Simulation summary

Within r2SCAN, SrCaTi2O6 [Pmc21] is found to have an average self-force constant of Sr of 128 N/m, an average self-force constant of Ca of 92 N/m, an average self-force constant of Ti of 337 N/m and an average self-force constant of O of 184 N/m.
Conduction-band electrons in Zn2CaN2 [P-3m1] was studied in r2SCAN + spin-orbit coupling, where its thermoelectric power at 300 K and a carrier density of 1e+18 cm⁻³ equals -260 uV/K, its thermoelectric power at 300 K and a carrier density of 1e+19 cm⁻³ equals -99 uV/K and its thermoelectric power at 300 K and a carrier density of 1e+20 cm⁻³ equals -28 uV/K.
KBaPO4 [Pnma] was studied in r2SCAN, where its root-mean-square displacement of K along one axis at 0 K equals 0.062 angstrom, its root-mean-square displacement of Ba along one axis at 0 K equals 0.037 angstrom, its root-mean-square displacement of P along one axis at 0 K equals 0.043 angstrom and its root-mean-square displacement of O along one axis at 0 K equals 0.065 angstrom.
TiFeLaCaO6 [Pc] was studied in r2SCAN+U and HSE06 (remark: signs depend on the cell's orientation), where its d31 coefficient equals -0.4 pC/N, its d32 coefficient equals -0.2 pC/N, its d33 coefficient equals 1.1 pC/N and its d35 coefficient equals -0.5 pC/N.
Within r2SCAN, LiSiBO4 [I-4] is found to have an average self-force constant of Li of 60 N/m, an average self-force constant of Si of 765 N/m, an average self-force constant of B of 509 N/m and an average self-force constant of O of 393 N/m.
Within r2SCAN, lithium hexafluorobismuthate (LiBiF6) [R-3] is found to have a root-mean-square displacement of Li along one axis at 0 K of 0.091 angstrom, a root-mean-square displacement of Bi along one axis at 0 K of 0.034 angstrom and a root-mean-square displacement of F along one axis at 0 K of 0.069 angstrom.
tristrontium tellurate (Sr3TeO6) [P2_1/c] was studied in r2SCAN (remark: without LO-TO splitting), where its highest Γ-point phonon frequency equals 708 cm⁻¹.
Within HSE06 + spin-orbit coupling, Ca3As2P [P-62m] is found to have a S (undoped, τ ∝ 1/DOS, 300 K) of -210 uV/K, a S (undoped, τ ∝ 1/DOS, 600 K) of -127 uV/K and a S (undoped, τ ∝ 1/DOS, 900 K) of -120 uV/K.
Ti3ZrN4 [Pm-3m] was studied in r2SCAN, where its unscreened plasma frequency equals 7.6 eV, its RMS Fermi speed equals 0.73 ×10⁶ m/s, its logarithmic average phonon frequency ω_log equals 27 meV, its root-mean-square phonon energy ħω_2 weighted by electron–phonon coupling equals 36 meV, its λ⟨(ħω)²⟩ equals 1200 meV² and its phonon energy at 50% of the integrated e-ph coupling strength λ equals 24 meV.
Within r2SCAN + spin-orbit coupling, electrons in C16H20FeN14S2 [P-1] (remark: The electrons are so heavy that they may hop rather than move in bands, which the calculation assumes) is found to have a thermoelectric power at 900 K and a carrier density of 1e+18 cm⁻³ of -793 uV/K, a thermoelectric power at 900 K and a carrier density of 1e+19 cm⁻³ of -595 uV/K, a thermoelectric power at 900 K and a carrier density of 1e+20 cm⁻³ of -396 uV/K and a thermoelectric power at 900 K and a carrier density of 1e+21 cm⁻³ of -198 uV/K.
CuCa2O2F2 [I4/mmm] (300 K) was studied in r2SCAN, where its lattice thermal conductivity along the a axis equals 9.0 W/m·K, its κph ∥ b equals 9.0 W/m·K and its κ_lat (c axis) equals 5.0 W/m·K.
RuMgAgF6 [P-31c] was studied in r2SCAN and HSE06, where its highest polar LO phonon frequency equals 574 cm⁻¹.